Calculations on an O atom (bonded to 1 In, 2 Ga and 1 Zn; 2.66 Å from the defect) at an O vacancy (charge 0; the missing O was bonded to 1 In, 1 Ga and 1 Zn; nearest metals In at 1.7 Å, Zn at 2.0 Å, Ga at 2.1 Å, Zn at 2.8 Å and Ga at 3.1 Å) in a-InGaZnO₄ model prepared by cooling at 3 K/ps with LAK on r²SCAN geometries (remark: such values missed their lab check; a learned potential made the glass; it may ionize in a larger cell) yield a quadrupole coupling C_Q of ¹⁷O of -4.21 MHz.